formula, system, theory, remark, result
"hydroxylated m-ZrO2(-111), OH_br density = 4.5 nm⁻² (br = bridging)", "reaction O-H* + SiH2Cl2 → O-SiH2Cl* + HCl (first ligand exchange), 1.33 nm² surface cell", rev-vdW-DF2//r2SCAN+rVV10, r2SCAN+rVV10 missed its lab check on barriers; a higher saddle may lie on the way; the saddle covers only part of the step, "activation energy from the adsorbed state 0.46 eV; ΔE_TS with reactants at infinite separation as reference -1.04 eV; ΔE‡_overall, largest rise from any state to a subsequent one, desorption step included 1.42 eV"
amorphous Al2O3 film with TaN(001) top and bottom electrodes, O atom (bonded to 3 Al at 1.80 to 1.90 Å; 3.8 Å into the amorphous Al2O3 from the electrode's outer plane) in a stack, r2SCAN, "one small model of the interface; the stack has a lower, rebuilt form", ground-state Bader charge of O -1.72 e; electron gain on the core-hole atom in bands within about 1 eV of the Fermi level 0.00
amorphous GeSe, "reaction Ge-Se + H2 → Ge-H + H-Se of one molecule with one Ge-Se bond, at one 2.38 Å bond picked as typical, with the attacked Ge bonded to 2 Se and 2 Ge, and the leaving Se to 2 Ge at an angle of 105° to the bond, in the product", r2SCAN+rVV10, a learned potential made the glass, atoms-in-molecules (AIM) charge on the Ge undergoing attack 0.54 e; Bader charge on the leaving Se atom -0.25 e; QTAIM charge of the molecule's attacking H atom -0.30 e; Bader charge q(H) of the transferred atom -0.05 e
amorphous ZrO2 on amorphous Al2O3, O atom (bonded to 3 Zr at 2.06 to 2.15 Å; 2.4 Å from the defect's centre; 1.2 Å into the amorphous ZrO2 from the interface) at an O vacancy (charge 0; 0.9 Å into the amorphous Al2O3 from the interface) in a stack, PBEsol ΔSCF on HSE06 geometries, atoms' shifts narrowly missed their lab check; one small model of the interface; includes a wider rearrangement of the stack, "O 1s chemical shift relative to the same atom in the absence of the defect 0.52 eV; O 1s chemical shift due to initial-state effects, relative to the same atom in the defect-free system 0.45 eV; O 1s chemical shift due to final-state effects, relative to the same atom in the defect-free system 0.07 eV"